Simulation summary

LuZrGe<sub>4</sub> [Pm, monoclinic] was studied in HSE06, where its calculated VBM–CBM gap equals 0.0 eV.